DFT results

Calculations on tetragonal LaCoZn₂Ga [No. 123] with r2SCAN yield a La 5d contribution to N(EF) in states per eV per La atom of 0.63, a La 4f contribution to N(EF) in states per eV per La atom of 0.050, a Co 3d contribution to N(EF) in states per eV per Co atom of 0.51, a Zn 3d contribution to N(EF) in states per eV per Zn atom of 0.009, a Ga 4s contribution to N(EF) in states per eV per Ga atom of 0.004 and a Ga 4p contribution to N(EF) in states per eV per Ga atom of 0.20.

With r2SCAN, we obtain for monoclinic AgPdMoO₅ [No. 15] an Ag 4d contribution to N(EF) in states per eV per Ag atom of 0.59, a Pd 4d contribution to N(EF) in states per eV per Pd atom of 0.55, a Mo 4d contribution to N(EF) in states per eV per Mo atom of 0.042 and an O 2p contribution to N(EF) in states per eV per O atom of 0.16.

Calculations on monoclinic AgZn₈Ga₂ [No. 12] with r2SCAN yield an Ag 4d contribution to N(EF) in states per eV per Ag atom of 0.041, a Zn 3d contribution to N(EF) in states per eV per Zn atom of 0.007, a Ga 4s contribution to N(EF) in states per eV per Ga atom of 0.066 and a Ga 4p contribution to N(EF) in states per eV per Ga atom of 0.35.

With r2SCAN, we obtain for monoclinic Ba₃AuIn₃ [No. 12] a Ba 5d contribution to N(EF) in states per eV per Ba atom of 0.54, an Au 5d contribution to N(EF) in states per eV per Au atom of 0.10, an In 5s contribution to N(EF) in states per eV per In atom of 0.031 and an In 5p contribution to N(EF) in states per eV per In atom of 0.79.

With r2SCAN, we obtain for tetragonal Nb₄Mn₅Al [No. 123] a Nb 4d contribution to N(EF) in states per eV per Nb atom of 0.37, a Mn 3d contribution to N(EF) in states per eV per Mn atom of 0.33 and an Al 3p contribution to N(EF) in states per eV per Al atom of 0.21.

Calculations on monoclinic NiCuZn [No. 15] with r2SCAN yield a Ni 3d contribution to N(EF) in states per eV per Ni atom of 0.57, a Cu 3d contribution to N(EF) in states per eV per Cu atom of 0.11 and a Zn 3d contribution to N(EF) in states per eV per Zn atom of 0.011.

Calculations on orthorhombic In₂Po₃ [No. 44] with r2SCAN+rVV10 yield an In 5s contribution to N(EF) in states per eV per In atom of 0.001, an In 5p contribution to N(EF) in states per eV per In atom of 0.00 and a Po 6p contribution to N(EF) in states per eV per Po atom of 0.023.

With r2SCAN, we obtain for Y4Mg2C [Cmmm] an Y 4d contribution to N(EF) in states per eV per Y atom of 0.68 and a C 2p contribution to N(EF) in states per eV per C atom of 0.059.

Calculations on Ba4Ir2CuZn [P-6m2] with r2SCAN+rVV10 yield a Ba 5d contribution to N(EF) in states per eV per Ba atom of 0.68, an Ir 5d contribution to N(EF) in states per eV per Ir atom of 0.52, a Cu 3d contribution to N(EF) in states per eV per Cu atom of 0.12 and a Zn 3d contribution to N(EF) in states per eV per Zn atom of 0.020.

Calculations on tetragonal Ta₃Au₄ [No. 139] with r2SCAN yield a Ta 5d contribution to N(EF) in states per eV per Ta atom of 1.30 and an Au 5d contribution to N(EF) in states per eV per Au atom of 0.14.

Calculations on Zr6Co2Ga [Immm] with r2SCAN yield a Zr 4d contribution to N(EF) in states per eV per Zr atom of 0.88, a Co 3d contribution to N(EF) in states per eV per Co atom of 0.48, a Ga 4s contribution to N(EF) in states per eV per Ga atom of 0.015 and a Ga 4p contribution to N(EF) in states per eV per Ga atom of 0.19.

With r2SCAN, we obtain for orthorhombic Pd₈Sn₂Bi [No. 71] a Pd 4d contribution to N(EF) in states per eV per Pd atom of 0.26, a Sn 5s contribution to N(EF) in states per eV per Sn atom of 0.076, a Sn 5p contribution to N(EF) in states per eV per Sn atom of 0.35, a Bi 6s contribution to N(EF) in states per eV per Bi atom of 0.068 and a Bi 6p contribution to N(EF) in states per eV per Bi atom of 0.63.

With r2SCAN, we obtain for orthorhombic Li₁₃Si₄ [No. 55] a Si 3p contribution to N(EF) in states per eV per Si atom of 0.40.

With r2SCAN, we obtain for NbCo3B2 [P6/mmm] a Nb 4d contribution to N(EF) in states per eV per Nb atom of 0.60, a Co 3d contribution to N(EF) in states per eV per Co atom of 0.52 and a B 2p contribution to N(EF) in states per eV per B atom of 0.13.

Calculations on cubic TiTaCrRh [No. 216] with r2SCAN yield a Ti 3d contribution to N(EF) in states per eV per Ti atom of 0.26, a Ta 5d contribution to N(EF) in states per eV per Ta atom of 0.21, a Cr 3d contribution to N(EF) in states per eV per Cr atom of 0.24 and a Rh 4d contribution to N(EF) in states per eV per Rh atom of 0.22.

Calculations on monoclinic Sc₂Nb₄Sn₃C₃ [No. 15] with r2SCAN yield a Sc 3d contribution to N(EF) in states per eV per Sc atom of 0.42, a Nb 4d contribution to N(EF) in states per eV per Nb atom of 0.81, a Sn 5s contribution to N(EF) in states per eV per Sn atom of 0.038, a Sn 5p contribution to N(EF) in states per eV per Sn atom of 0.21 and a C 2p contribution to N(EF) in states per eV per C atom of 0.086.

With r2SCAN, we obtain for La2MgPd4Si3 [P-4m2] a La 5d contribution to N(EF) in states per eV per La atom of 0.62, a La 4f contribution to N(EF) in states per eV per La atom of 0.069, a Pd 4d contribution to N(EF) in states per eV per Pd atom of 0.23 and a Si 3p contribution to N(EF) in states per eV per Si atom of 0.46.

With r2SCAN, we obtain for rhombohedral YSc₂MgRh₄ [No. 166] an Y 4d contribution to N(EF) in states per eV per Y atom of 0.29, a Sc 3d contribution to N(EF) in states per eV per Sc atom of 0.34 and a Rh 4d contribution to N(EF) in states per eV per Rh atom of 0.15.

With r2SCAN, we obtain for rhombohedral CaPt₂Ga [No. 166] a Ca 3d contribution to N(EF) in states per eV per Ca atom of 0.23, a Pt 5d contribution to N(EF) in states per eV per Pt atom of 0.23, a Ga 4s contribution to N(EF) in states per eV per Ga atom of 0.054 and a Ga 4p contribution to N(EF) in states per eV per Ga atom of 0.46.

With r2SCAN, we obtain for tetragonal Ni₄RhPt₅ [No. 123] a Ni 3d contribution to N(EF) in states per eV per Ni atom of 1.24, a Rh 4d contribution to N(EF) in states per eV per Rh atom of 1.33 and a Pt 5d contribution to N(EF) in states per eV per Pt atom of 0.55.

With r2SCAN, we obtain for orthorhombic Sc₅CrRu₆ [No. 71] a Sc 3d contribution to N(EF) in states per eV per Sc atom of 0.32, a Cr 3d contribution to N(EF) in states per eV per Cr atom of 1.10 and a Ru 4d contribution to N(EF) in states per eV per Ru atom of 0.51.

With r2SCAN, we obtain for monoclinic Y₆GeSe₂S₃ [No. 12] an Y 4d contribution to N(EF) in states per eV per Y atom of 0.59, a Ge 4s contribution to N(EF) in states per eV per Ge atom of 0.003, a Ge 4p contribution to N(EF) in states per eV per Ge atom of 0.13, a Se 4p contribution to N(EF) in states per eV per Se atom of 0.072 and a S 3p contribution to N(EF) in states per eV per S atom of 0.053.

Calculations on orthorhombic SrMg₂In₃ [No. 63] with r2SCAN yield a Sr 4d contribution to N(EF) in states per eV per Sr atom of 0.41, an In 5s contribution to N(EF) in states per eV per In atom of 0.049 and an In 5p contribution to N(EF) in states per eV per In atom of 0.40.

Calculations on tetragonal UPSe [No. 129] with r2SCAN yield a U 6d contribution to N(EF) in states per eV per U atom of 0.13, a U 5f contribution to N(EF) in states per eV per U atom of 1.50, a P 3p contribution to N(EF) in states per eV per P atom of 0.15 and a Se 4p contribution to N(EF) in states per eV per Se atom of 0.068.